Within r2SCAN+rVV10, MoCl5 adsorbed on a full inhibitor layer of 1,3-diisopropylimidazol-2-ylidene (bound by IiPr → C9H15N2* + ½ H2; 2.0 per nm²) on clean (110) surface of molybdenum (lateral cell area: 1.54 nm²) (remark: the adsorbed precursor is ionized, so this holds only at about one per cell; the reference layer relaxed to a lower form) is found to have a shortest distance from the molecule's Cl to an inhibitor's H of 2.53 Å, a height of the precursor's Mo above the undisturbed layer's top heavy atom of 1.6 Å and a net Bader charge of the adsorbed molecule of -0.90 e.
Within r2SCAN+rVV10, HfCl4 adsorbed on a full inhibitor layer of butyltrihydroxysilane (bound by Si(nBu)(OH)3 + OH* → SiC4H11O3* + H2O; 4.2 per nm²), less one molecule per cell, on amorphous HfO₂ with 6.7 OH per 100 Å² of surface (lateral cell area: 1.19 nm²) (remark: one patch of a glass that a learned potential made; the reference layer relaxed to a lower form) is found to have a shortest distance from the molecule's Cl to an inhibitor's H of 2.05 Å, a shortest distance from the molecule's Hf to an inhibitor's O of 2.30 Å, a height of the precursor's Hf above the undisturbed layer's top heavy atom of -1.5 Å and a net Bader charge of the adsorbed molecule of -0.04 e.
Within r2SCAN+rVV10, MoCl5 adsorbed on a full inhibitor layer of butylphosphonic acid (bound by BuPO3H2 → PC4H10O3* + ½ H2; 5.4 per nm²), less one molecule per cell, on bare Co(0001) (1.47 nm² cell) (remark: it binds more strongly between the inhibitors; the adsorbed precursor is ionized, so this holds only at about one per cell) is found to have a shortest distance from the molecule's Cl to an inhibitor's H of 2.62 Å, a height of the precursor's Mo above the undisturbed layer's top heavy atom of 1.1 Å and a net Bader charge of the adsorbed molecule of -0.62 e.
Within r2SCAN+rVV10, MoCl5 adsorbed on a full inhibitor layer of (dimethylamino)dimethyl(3,3,3-trifluoropropyl)silane (bound by SiMe2(C2H4CF3)(NMe2) + H* → SiC5H10F3* + C2H7N; 2.1 per nm²) on amorphous SiO₂ with 4.1 OH per 100 Å² of surface (lateral cell area: 1.45 nm²) (remark: one patch of a glass that a learned potential made; the slab has a lower form) is found to have a shortest distance from the molecule's Cl to an inhibitor's H of 2.80 Å, a height of the precursor's Mo above the undisturbed layer's top heavy atom of -0.9 Å and a net Bader charge of the adsorbed molecule of 0.03 e.
MoCl5 adsorbed on a full inhibitor layer of butanethiol (bound by BuSH → C4H9S* + ½ H2; 5.3 per nm²), less one molecule per cell, on W(110) + (2×1)-O(3-fold hollow) at θ = 1/2 (lateral cell area: 1.70 nm²) was studied in r2SCAN+rVV10 (remark: the adsorbed precursor is ionized, so this holds only at about one per cell; the reference layer relaxed to a lower form), where its shortest distance from the molecule's Cl to an inhibitor's H equals 2.62 Å, its height of the precursor's Mo above the undisturbed layer's top heavy atom equals -0.2 Å and its net Bader charge of the adsorbed molecule equals -0.82 e.
Within r2SCAN+rVV10, Si2Cl6 adsorbed on a full inhibitor layer of butanethiol (bound by BuSH → C4H9S* + ½ H2; 5.6 per nm²) on clean TiN(100) (lateral cell area: 1.78 nm²) (remark: the reference layer relaxed to a lower form) is found to have a shortest distance from the molecule's Cl to an inhibitor's H of 2.88 Å, a height of the precursor's Si above the undisturbed layer's top heavy atom of 3.6 Å and a net Bader charge of the adsorbed molecule of 0.00 e.
Within r2SCAN+rVV10, MoCl5 adsorbed on a full inhibitor layer of butanal (bound by butanal → C4H7O* + ½ H2; 5.4 per nm²), less one molecule per cell, on clean (111) surface of platinum (lateral cell area: 1.67 nm²) (remark: it binds more strongly between the inhibitors; the adsorbed precursor is ionized, so this holds only at about one per cell; the reference layer relaxed to a lower form) is found to have a shortest distance from the molecule's Cl to an inhibitor's H of 2.64 Å, a height of the precursor's Mo above the undisturbed layer's top heavy atom of 1.4 Å and a net Bader charge of the adsorbed molecule of -0.62 e.
Within r2SCAN+rVV10, HfCl4 adsorbed on a full inhibitor layer of aniline (bound by aniline + OH* → C6H6N* + H2O; 4.9 per nm²) on hydroxylated wurtzite ZnO(0001), with 5.6 bridging OH per nm² (1.44 nm² cell) (remark: the polar slab has an unscreened field) is found to have a shortest distance from the molecule's Cl to an inhibitor's H of 2.89 Å, a height of the precursor's Hf above the undisturbed layer's top heavy atom of 2.6 Å and a net Bader charge of the adsorbed molecule of -0.01 e.
Within r2SCAN+rVV10, MoCl5 adsorbed on a full inhibitor layer of aniline (bound by aniline → C6H6N* + ½ H2; 3.7 per nm²) on bare Cu(110) (1.08 nm² cell) (remark: it binds more strongly between the inhibitors; the adsorbed precursor is ionized, so this holds only at about one per cell) is found to have a shortest distance from the molecule's Cl to an inhibitor's H of 2.45 Å, a height of the precursor's Mo above the undisturbed layer's top heavy atom of 1.0 Å and a net Bader charge of the adsorbed molecule of -0.69 e.
Within r2SCAN+rVV10, MoCl5 adsorbed on a full inhibitor layer of aniline (bound by aniline → C6H6N* + ½ H2; 3.3 per nm²), less one molecule per cell, on bare Ru(10-10) (0.92 nm² cell) (remark: r2SCAN+rVV10's magnetism here may be an artefact) is found to have a shortest distance from the molecule's Cl to an inhibitor's H of 2.44 Å, a shortest distance from the molecule's Cl to the surface's Ru of 2.44 Å, a height of the precursor's Mo above the undisturbed layer's top heavy atom of 1.9 Å and a net Bader charge of the adsorbed molecule of -0.93 e.